DFT results

Task: estimate the PBEsol on HSE06 geometries result for Re on Al's site in wurtzite AlN in P63mc (charge -1, spin 5/2, about C3v symmetry, nucleus: Al with 4 N at 1.88 to 1.90 Å, 5.3 Å from the atom with the most spin, mean of 6 alike).
Answer: e²qQ/h of ²⁷Al 2.01 MHz and net spin within the atom's Voronoi cell 0.003 electrons

Task: estimate the DD-PBE0 on HSE06 geometries result for a Se-for-O substitution in α-aluminium oxide in R-3c (charge +1, spin 1/2, about C2 symmetry, nucleus: Al with 6 O at 1.85 to 2.04 Å, 4.74 Å from the atom with the most spin, mean of 2 alike) (remark: this charge is never the stable one).
Answer: e²qQ/h of ²⁷Al 3.18 MHz and net spin within the atom's Voronoi cell 0.004 electrons